DFT results

* CuFeBr2I2 (P1), -1% biaxial strain parallel to (001): HSE06 hybrid DFT atomic volume 36.4 Å3/atom